Simulation summary

DFT-r2SCAN predicts that N6TaTi5 in C2/m has a ΔHf of -1.8 eV/atom.